Simulation summary

Calculations on a C atom (bonded to 2 H, N and C) of intact adsorbed HNEtMe on Ru(0001), with a quarter layer of O in hcp hollows (2×2) (coverage 0.99 per nm²) with RPBE ΔSCF on r2SCAN+rVV10 geometries (remark: its lab check passed, but had no case like this) yield a C 1s core-level binding energy relative to E$_{F}$ (calibrated against one experimental peak) of 285.44 eV. Calculations on a C atom (in C9H17N2Zr; bonded to H, 2 C and Zr; one of 5 alike) of reacted ZrCp(NMe2)3 (split into C9H17FN2Zr (with F from the slab, on F) and C2H6N (on Si)) on silicon (100) surface in the 2×1 reconstruction with one fluorine atom bonded to each dimer atom (0.85 nm⁻² coverage) with PBEsol ΔSCF on r2SCAN+rVV10 geometries (remark: its lab check passed, but had no case like this; other products may be lower) yield a C 1s core-level binding energy (CLBE, from the surface's pre-adsorption vacuum level, aligned to one measured peak) of 290.22 eV. Calculations on a C atom (in a molecule with no bond to the surface; bonded to H and 2 C) of intact adsorbed 2,2,6,6-tetramethyl-3,5-heptanedione (enol) on β-Si$_{3}$N$_{4}$(0001) surface with 6.0 NH$_{2}$ and 6.0 NH groups per nm² (0.67 nm⁻² coverage) with r2SCAN ΔSCF on r2SCAN+rVV10 geometries (remark: its lab check passed, but had no case like this) yield a C 1s core-level binding energy (CLBE, from the surface's pre-adsorption vacuum level, aligned to one measured peak) of 289.07 eV. With r2SCAN ΔSCF on r2SCAN+rVV10 geometries, we obtain for a C atom (in C12H29N3Ta; bonded to 2 H, N and C; one of 4 alike) of the adsorbed product of the step O-H* + Ta(NtBu)(NEt2)3 → O-Ta(NtBu)(NEt2)2* + HNEt2 on hydroxyl-covered monoclinic ZrO$_{2}$($\bar{1}$11) with a bridging OH density of 4.5 × 10¹⁴ cm⁻² (0.75 nm⁻² coverage) (remark: its lab check passed, but had no case like this; the product may have lower forms) a C 1s core-level binding energy (CLBE, from the surface's pre-adsorption vacuum level, aligned to one measured peak) of 290.13 eV. Calculations on a C atom (in C2H6N; bonded to 3 H and N; one of 2 alike) of reacted SiH(NMe2)3 (split into C4H13N2Si (on Hf and O) and C2H6N (on Hf)) on bare m-HfO$_{2}$(001) surface (0.95 nm⁻² coverage) with HSE06 ΔSCF on r2SCAN+rVV10 geometries (remark: its lab check passed, but had no case like this; the surface is metastable, as it has a lower form; other products may be lower) yield a C 1s core-level binding energy (CLBE, from the surface's pre-adsorption vacuum level, aligned to one measured peak) of 290.64 eV. Calculations on a C atom (bonded to 3 H and As; one of 3 alike) of intact adsorbed AsMe3 on bare (111)-oriented copper surface (1.14 nm⁻² coverage) with r2SCAN ΔSCF on r2SCAN+rVV10 geometries (remark: its lab check passed, but had no case like this; the hole is probably overscreened in this small cell) yield a C 1s core-level binding energy relative to E$_{F}$ (calibrated against one experimental peak) of 284.74 eV. Calculations on a C atom (in C5H5; bonded to H and 2 C, and to W of the surface; C-C 1.47 to 1.48 Å, C-surface W 2.36 Å; one of 2 alike) of the adsorbed product of the step CoCp2 → Co(C5H5)* + C5H5* on bare (110)-oriented tungsten surface (0.88 nm⁻² coverage) with PBEsol ΔSCF on r2SCAN+rVV10 geometries (remark: its lab check passed, but had no case like this; the product may have lower forms) yield a C 1s core-level binding energy relative to E$_{F}$ (calibrated against one experimental peak) of 284.36 eV. Calculations on a C atom (bonded to 3 H and C; one of 8 alike) of intact adsorbed Hf(OiPr)4 on amorphous SiO$_{2}$ with 4.1 OH groups/nm² (0.34 nm⁻² coverage) with r2SCAN ΔSCF on r2SCAN+rVV10 geometries (remark: its lab check passed, but had no case like this; one small patch, and a learned potential made the glass; the surface is metastable, as it has a lower form; at best metastable, as a reacted form is lower) yield a C 1s core-level binding energy (CLBE, from the surface's pre-adsorption vacuum level, aligned to one measured peak) of 289.96 eV. Calculations on a C atom (in C3H9Si; bonded to 3 H and Si; C-Si 1.86 Å; one of 2 alike) of reacted SiMe3Cl (split into C3H9Si (on O) and Cl (on Ti)) on bare (110)-oriented surface of rutile-structured TiO$_{2}$ (0.87 nm⁻² coverage) with PBEsol ΔSCF on r2SCAN+rVV10 geometries (remark: its lab check passed, but had no case like this; other products may be lower) yield a C 1s core-level binding energy (CLBE, from the surface's pre-adsorption vacuum level, aligned to one measured peak) of 289.17 eV. Calculations on a C atom (in C6H14O3V; bonded to 3 H and C; one of 4 alike) of the adsorbed product of the step O-H* + VO(OiPr)3 → O-VO(OiPr)2* + iPrOH on hydroxylated α-Al$_{2}$O$_{3}$(0001) surface with 15.3 bridging OH groups per nm² (0.73 nm⁻² coverage) with HSE06 ΔSCF on r2SCAN+rVV10 geometries (remark: its lab check passed, but had no case like this; the product may have lower forms) yield a C 1s core-level binding energy (CLBE, from the surface's pre-adsorption vacuum level, aligned to one measured peak) of 289.74 eV. Calculations on a C atom (in C6H18N3Zr; bonded to 3 H and N; one of 6 alike) of the adsorbed product of the step Ge-H* + Zr(NMe2)4 → Ge-Zr(NMe2)3* + HNMe2 on germanium (100) surface in the 2×1 reconstruction with one hydrogen atom bonded to each dimer atom (0.78 nm⁻² coverage) with PBEsol ΔSCF on r2SCAN+rVV10 geometries (remark: its lab check passed, but had no case like this; the product may have lower forms) yield a C 1s core-level binding energy (CLBE, from the surface's pre-adsorption vacuum level, aligned to one measured peak) of 290.89 eV. With RPBE ΔSCF on r2SCAN+rVV10 geometries, we obtain for a C atom (in C2H5; bonded to 2 H and C, and to 3 Co of the surface) of the adsorbed product of the step ZnEt2 → ZnEt* + Et* on bare Co(0001) (coverage 1.19 per nm²) (remark: its lab check passed, but had no case like this; the product may have lower forms) a C 1s core-level binding energy relative to E$_{F}$ (calibrated against one experimental peak) of 284.17 eV.